DFT results

r²SCAN run on Ca4CdO5 (I4/m) finished: elastic shear modulus = 75 GPa, Young's modulus of elasticity = 186 GPa
r²SCAN run on Mo6KS12 (No. 2) finished: elastic shear modulus = 18 GPa, Young's modulus of elasticity = 45 GPa
the study of a defect (r²SCAN, against HSE06's band edges) run on AgSi2P3 (No. 9), H_i center finished: E_f(defect) at EF = (EV + EC)/2 for the most favorable chemical potentials = 1.26 eV
r²SCAN run on Ni6TiZr5SiAs5 (No. 11) finished: V/N = 15.0 Å^3/atom
r²SCAN run on LaAu2Ge2 (I4/mmm) finished: ρ_calc = 10.75 g/cc, energy relative to competing phases = -19 meV atom⁻¹, cohesive energy = 4.34 eV per atom, total DOS at the Fermi energy = 0.27 per eV per atom
r²SCAN run on Pt6LaSrP2 (No. 99) finished: magnetization M = 0.00 μB/atom
GGA-PBEsol run on ZnCdCuTe3 (No. 164) finished: E_f = -0.18 eV per atom
a search for hops corrected in HSE06 (with a learned potential, which alone relaxed some or all structures) run on La2Ti3O9 (P-3c1), ion: Cu, by: interstitial, directions: 1 finished: HSE06 migration barrier of interstitial Cu along the lowest-energy path = 4.14 eV
r²SCAN+rVV10 run on ReCuCl4 (No. 194) finished: magnetization M = 0.00 μB/atom
r²SCAN+U run on CrSr2GeO6 (No. 225) finished: ρ_calc = 5.91 g/cc
r²SCAN run on WLaO4Cl (No. 14) finished: E_f = -2.69 eV per atom
r²SCAN run on Os2TaTi (110) (No. 225) finished: E_surf = 2.40 J/m2
r²SCAN run on W6Ta3CsSi18N36 (No. 187) finished: V/N = 13.5 Å^3/atom
r²SCAN run on Co2V2O7 (P21/c) finished: magnetization M = 0.00 μB/atom
r²SCAN run on Al2Fe3Si4 (011) (No. 63), NSP calculation finished: E_surf = 2.02 J/m2
GGA-PBEsol run on Si2ON2 (Cmc21), interstitial He finished: He binding energy (one added atom) = -0.31 eV, ΔV on adding one He atom = 3.3 Å³, change in total magnetic moment of the cell on adding one He atom = 0.00 μ_B
HSE run on calcium strontium orthosilicate (No. 62) finished: calculated band gap = 5.72 eV
r²SCAN+rVV10 run on barium hexafluorostannate (11-20) (No. 148), against: CdTe finished: semilocal ionization energy = 10.05 eV, EA (semi-local DFT) = 3.98 eV
r²SCAN+rVV10 run on LiVO4H2 (No. 1) finished: energy relative to competing phases = 68 meV atom⁻¹
r²SCAN run on Sn2Pd (100) (No. 225) finished: work function Φ = 4.47 eV
r²SCAN run on Ti3Hf3C5O (No. 8) finished: E_f = -1.35 eV per atom
r²SCAN run on W2Co (P42/mnm), (101) surface finished: E_surf = 3.35 J/m2
r²SCAN run on ScBe3N3 (No. 194) finished: ρ_calc = 3.33 g/cc, energy relative to competing phases = 87 meV atom⁻¹, cohesive energy = 5.66 eV per atom
HSE run on InO(NO3) (Pcca) finished: calculated direct gap Eg^dir = 3.39 eV, bandgap calculated with spin–orbit coupling (SOC) = 3.39 eV
RPBE run on Ag2Cu2Nb3 (001) (No. 69), slab: large finished: DFT (RPBE) adsorption energy for O* = 2.07 eV
r²SCAN+rVV10 run on Sn4As3 (No. 166) finished: ρ_calc = 6.66 g/cc, cohesive energy = 3.38 eV per atom, total DOS at the Fermi energy = 0.256 per eV per atom
r²SCAN+U+rVV10 run on Cu3O4 (No. 15) finished: maximum local moment m_max = 0.63 μ_B, μ_0M_s = 0.00 T, energy of the lowest non-ferromagnetic order relative to the ferromagnetic state = -47.3 meV per magnetic atom
r²SCAN run on In5As3P2 (Imm2) finished: elastic shear modulus = 31 GPa, Young's modulus of elasticity = 80 GPa
r²SCAN run on NbGe (No. 198) finished: V/N = 16.9 Å^3/atom
r²SCAN+rVV10 run on CsLa2PS2 (P-3m1), (0001) surface finished: semilocal ionization energy = 1.61 eV, EA (semi-local DFT) = 0.21 eV
HSE run on Al13Ga8Mg2Sr8Li8SiN31 (No. 1) finished: calculated direct gap Eg^dir = 3.42 eV, bandgap calculated with spin–orbit coupling (SOC) = 3.36 eV
r²SCAN run on Co5As (No. 123) finished: magnetization M = 1.37 μB/atom